First-principles data

Crystal & Symmetry & Case & Method & Remark & Result \\
\hline
Sn-substituted BP (F-43m, B-site dopant fraction 3.12%, dopant concentration 1.3×10²¹ cm⁻³) & - & periodically repeated neutral dopants, lattice constants fixed at the undoped r2SCAN values, no SOC & r²SCAN & not checked against measurements & electron–dopant scattering potential (rms matrix element × cell volume) for states 0.69 Å⁻¹ apart and 0.04 eV from the band edge 4 eV Å³ \\
5-atom Sn cluster on H-terminated Ru(0001), H in fcc sites at full monolayer coverage & - & lowest-energy structure found, unreacted with the surface & r2SCAN+rVV10 & this method missed its lab check & per-atom atomisation energy of the adsorbed cluster into gas-phase atoms, leaving the clean slab 3.62 eV; splitting energy into 3-atom + 2-atom adsorbed clusters -0.08 eV \\
Sc in place of one Ti atom 5.1 Å below the Si/Ti-terminated TiSi(210) surface & - & axes b < c < a & rev-vdW-DF2 & - & vertical position of Sc above the clean surface's outermost atoms -5.11 angstrom; Sc displacement from the ideal lattice site 0.03 angstrom; distance from the scandium atom to its nearest silicon neighbor 2.60 angstrom; distance from the scandium atom to its nearest titanium neighbor 3.20 angstrom; Bader charge on Sc 1.26 e; maximum atomic displacement d$_{max}$ in the host 0.09 angstrom \\
gas-phase reaction AlH(CH3)2 + (CH3)2NNH2 → AlH(CH3N(CH3)NH)(CH3) + CH4 & - & - & transition-state theory with Eckart tunneling on r2SCAN-D4//ωB97X-D3(BJ) & the same calculation in ωB97M-V missed its lab check on rates & log10 of the bimolecular rate constant in cm³/(molecule·s) at 100 °C (high-pressure limit) -14.7; log10 of the bimolecular rate constant in cm³/(molecule·s) at 200 °C (high-pressure limit) -14.9; log10 of the bimolecular rate constant in cm³/(molecule·s) at 300 °C (high-pressure limit) -14.9; log10 of the bimolecular rate constant in cm³/(molecule·s) at 400 °C (high-pressure limit) -14.9 \\
β-Si$_{3}$N$_{4}$(0001) with 6.0 NH$_{2}$/nm² and 6.0 NH/nm² & - & band of the antisymmetric N-H stretch of weakly hydrogen-bonded NH2 bonded to Si (6 modes per cell) at the reacting site before the step N-H* + HfBr4 → N-HfBr3* + HBr, cell area 1.5 nm² & PBEsol & - & ⟨d⟩ of the stretching bonds 1.023 angstrom \\
LiF(100) & - & ligand transfer F* + SiCl(CH3)3 → Cl* + SiF(CH3)3, which hands Cl to a top Li atom (originally bonded to 5 F), 1.18 nm² cell & ωB97M-V//r2SCAN+rVV10 & r2SCAN+rVV10 missed its lab check on barriers & energy barrier from the adsorbed state 1.35 eV; relative energy of the transition state, with the separated reactants as zero 1.00 eV; reverse barrier from the adsorbed products 0.57 eV \\
bare Si(100), with buckled dimers (p(2×2)) & - & one impact of a neutral 50 eV Ar atom, incident along the normal, on a line that passes 1.31 Å from Si 0.7 Å below the top and 0.90 Å from Si 1.4 Å below the top, slab at 0 K, depths below the host's highest atom, negative above it & r2SCAN molecular dynamics & one trajectory, not a mean & kinetic energy of the target slab 349.7 fs into the simulation 9.61 eV \\
bare Ir(111) & - & C atom (bonded to 3 H and C; C-C 1.51 Å; one of 2 alike) of intact adsorbed Ir(acac)3, coverage 0.63 per nm² & r2SCAN+rVV10 & - & length of the shortest carbon–hydrogen bond 1.09 angstrom; largest bonded C–H distance 1.10 angstrom; z coordinate relative to the highest non-hydrogen atom of the slab without adsorbate 3.2 angstrom \\
missing O atom with N added, near the boundary of amorphous Al$_{2}$O$_{3}$ on amorphous InGaZnO$_{4}$ & - & 1.5 Å from interface 1 on the amorphous InGaZnO$_{4}$ side & TASK & one site in one model; the glass itself may hold the carrier; the passivant doesn't stay bonded at the defect; the defect moves or rebonds away from this site; a nearby site is lower; a lower state of another sort isn't counted; includes a wider rearrangement of the stack; its depth differs with its charge; the same calculation in HSE06 missed its lab check & E(+5/+4) − E$_{V}$, with E$_{V}$ of amorphous InGaZnO$_{4}$ 0.47 eV \\
bare 4H-SiC(11-20) & - & surface C atom (bonded to 3 Si, and to C of the adsorbate; level with the adsorbate-free surface's top heavy atom) beside reacted acetylacetone (enol) (split into C5H7O2 (on C and Si) and H (on C)), coverage 0.93 per nm² & r2SCAN+rVV10 & other products may be lower & length of the shortest carbon–silicon bond 1.81 angstrom; largest bonded C–Si distance 1.90 angstrom; distance from C to the bonded C atom of the adsorbate 1.53 angstrom \\
reaction Pt(MeCp)(CH3)3(g) → Pt(s) + 5 C(s) + 4 CH4(g) & - & - & RPBE//rev-vdW-DF2 & this method missed its lab check, putting depositions too far uphill & reaction energy (electronic) -4.33 eV; free energy of reaction, ΔG$_{r}$, at 200 °C and a partial pressure of 1 bar for each gas -6.00 eV; free energy of reaction, ΔG$_{r}$, at 300 °C and a partial pressure of 1 bar for each gas -6.31 eV; free energy of reaction, ΔG$_{r}$, at 400 °C and a partial pressure of 1 bar for each gas -6.61 eV \\
monoclinic zirconium oxide & P2$_{1}$/c, monoclinic & N–Ti defect pair (NO–TiZr), charge +2, spin 1/2, on the O site with 3 Zr at a mean 2.09 Å, about C1 symmetry, nucleus: Zr with 7 O at 2.02 to 2.29 Å, 3.07 Å from the atom with the most spin & DD-PBE0 on HSE06 geometries & hardly checked against measurements for such a metal; the isotropic part lacks core polarization & b(⁹¹Zr) (axial hf coupling, A∥ = a + 2b) -3.22 MHz \\